Computed values

formula; symmetry; case; functional; result
SrZn; Cmcm; -; r2SCAN; "ρ_calc 4.06 g/cm3; energy of cohesion 1.83 eV atom⁻¹; N(E_F) 0.811 per eV per atom"
iron titanium nitride (Fe3TiN4); I-42m, tetragonal; -; r2SCAN; "ρ_calc 5.01 g/cm3; E_compound − E_competing phases 61 meV/atom; energy of cohesion 5.27 eV atom⁻¹; N(E_F) 0.38 per eV per atom"
gallium boride (Ga2B); I4/mmm, tetragonal; -; r2SCAN; "ρ_calc 5.41 g/cm3; E_compound − E_competing phases 273 meV/atom; energy of cohesion 3.68 eV atom⁻¹; N(E_F) 0.31 per eV per atom"
zirconium silver arsenide (ZrAg4As3); Cmcm, orthorhombic; -; r²SCAN+rVV10; "ρ_calc 8.50 g/cm3; E_compound − E_competing phases 127 meV/atom; energy of cohesion 3.73 eV atom⁻¹; N(E_F) 0.33 per eV per atom"
Cu5Si2S; I4/mmm, tetragonal; -; r2SCAN; "ρ_calc 6.16 g/cm3; E_compound − E_competing phases 315 meV/atom; energy of cohesion 3.86 eV atom⁻¹; N(E_F) 0.38 per eV per atom"
Ni3In2Bi5; C2/m; -; r2SCAN; "ρ_calc 9.81 g/cm3; E_compound − E_competing phases 27 meV/atom; energy of cohesion 3.08 eV atom⁻¹; N(E_F) 0.42 per eV per atom"
yttrium ruthenium vanadium oxide (YRuVO6); Pna21, orthorhombic; -; r2SCAN; "ρ_calc 5.56 g/cm3; E_compound − E_competing phases 122 meV/atom; energy of cohesion 6.04 eV atom⁻¹"
LuAl3O6; P42/nmc; -; r2SCAN; "ρ_calc 6.34 g/cm3; E_compound − E_competing phases 79 meV/atom; energy of cohesion 6.61 eV atom⁻¹"
cesium iron iodide (Cs3FeI5); Pma2, orthorhombic; -; r²SCAN+U+rVV10; "ρ_calc 4.56 g/cm3; E_compound − E_competing phases 60 meV/atom"
bismuth cobalt gallium oxide (Bi2CoGaO6); P21/c, monoclinic; nonmagnetic calculation; r²SCAN+U+rVV10; ρ_calc 9.57 g/cm3
strontium tantalum sulfide (SrTa2S6); P-31m, trigonal; nonmagnetic calculation; r2SCAN; "ρ_calc 4.76 g/cm3; energy of cohesion 5.32 eV atom⁻¹"
Li2Zn6FeGaO8(CO3)2; Pc, monoclinic; -; r²SCAN+U; "ρ_calc 4.48 g/cm3; E_compound − E_competing phases 43 meV/atom"
yttrium scandium oxide (YScO2); R-3m, rhombohedral; -; r2SCAN; "ρ_calc 4.43 g/cm3; E_compound − E_competing phases 192 meV/atom; energy of cohesion 6.49 eV atom⁻¹; N(E_F) 0.17 per eV per atom"
Hg2GeBi4; R3m; -; r²SCAN+rVV10; "ρ_calc 9.83 g/cm3; E_compound − E_competing phases 72 meV/atom; energy of cohesion 2.18 eV atom⁻¹; N(E_F) 0.25 per eV per atom"
Ca2RhSi; Pmc21; -; r2SCAN; "ρ_calc 3.65 g/cm3; E_compound − E_competing phases 65 meV/atom; energy of cohesion 4.21 eV atom⁻¹; N(E_F) 0.52 per eV per atom"
manganese iron nickel boride (Mn2FeNiB4); Pmma, orthorhombic; -; r2SCAN; "ρ_calc 6.72 g/cm3; E_compound − E_competing phases 28 meV/atom; energy of cohesion 5.41 eV atom⁻¹; N(E_F) 0.39 per eV per atom"
mercury nickel selenide (HgNiSe2); P21/c, monoclinic; -; r²SCAN+rVV10; "ρ_calc 8.35 g/cm3; E_compound − E_competing phases 96 meV/atom; energy of cohesion 3.00 eV atom⁻¹; N(E_F) 0.05 per eV per atom"
molybdenum manganese carbide (Mo3Mn2C); R3, rhombohedral; -; PBEsol; "ρ_calc 9.10 g/cm3; E_compound − E_competing phases 152 meV/atom; N(E_F) 0.83 per eV per atom"
barium nickel arsenide (Ba3Ni3As4); C2/c, monoclinic; -; r2SCAN; "ρ_calc 5.98 g/cm3; E_compound − E_competing phases 25 meV/atom; energy of cohesion 4.04 eV atom⁻¹; N(E_F) 0.42 per eV per atom"
VSb3S6; P21/m, monoclinic; -; r²SCAN+rVV10; "ρ_calc 4.33 g/cm3; E_compound − E_competing phases 21 meV/atom; energy of cohesion 3.71 eV atom⁻¹"
HgSn2SbAs; Imma, orthorhombic; -; r²SCAN+rVV10; "ρ_calc 6.57 g/cm3; E_compound − E_competing phases 87 meV/atom; energy of cohesion 2.66 eV atom⁻¹; N(E_F) 0.17 per eV per atom"
copper mercury aluminum oxide (CuHg3AlO5); P21, monoclinic; -; r2SCAN; "ρ_calc 8.67 g/cm3; E_compound − E_competing phases 18 meV/atom; energy of cohesion 3.47 eV atom⁻¹"
hafnium niobium nitride (HfNb4N3); I4/mmm, tetragonal; -; PBEsol; "ρ_calc 9.72 g/cm3; E_compound − E_competing phases 132 meV/atom; N(E_F) 0.43 per eV per atom"
Ca3Nb4O12F2; R-3m; -; r2SCAN; "ρ_calc 4.23 g/cm3; E_compound − E_competing phases 39 meV/atom; energy of cohesion 6.48 eV atom⁻¹"
LuCuS2; P21/c; -; r²SCAN+rVV10; "ρ_calc 7.16 g/cm3; energy of cohesion 5.26 eV atom⁻¹"
Co2MnSiO6; P-1; -; r²SCAN+U; "ρ_calc 4.61 g/cm3; E_compound − E_competing phases 56 meV/atom"
La3YO6; C2/m; -; r2SCAN; "ρ_calc 6.36 g/cm3; E_compound − E_competing phases 28 meV/atom; energy of cohesion 6.99 eV atom⁻¹"
lithium platinum hydride (LiPt2H6); Fm-3m, cubic; -; r2SCAN; "ρ_calc 8.18 g/cm3; E_compound − E_competing phases -3 meV/atom; energy of cohesion 3.21 eV atom⁻¹; N(E_F) 0.11 per eV per atom"
GaP3N6; P-1, triclinic; -; r²SCAN+rVV10; "ρ_calc 3.50 g/cm3; energy of cohesion 4.80 eV atom⁻¹"
TiCu4As2P2; R-3m; -; r²SCAN+rVV10; "ρ_calc 6.04 g/cm3; E_compound − E_competing phases 44 meV/atom; energy of cohesion 4.15 eV atom⁻¹; N(E_F) 0.23 per eV per atom"
CuAl2PN4; Pc; -; r2SCAN; "ρ_calc 4.24 g/cm3; E_compound − E_competing phases 48 meV/atom; energy of cohesion 5.16 eV atom⁻¹"
titanium ruthenium germanide (Ti4RuGe); P21/m, monoclinic; -; r2SCAN; "ρ_calc 6.31 g/cm3; E_compound − E_competing phases 147 meV/atom; energy of cohesion 5.29 eV atom⁻¹; N(E_F) 0.79 per eV per atom"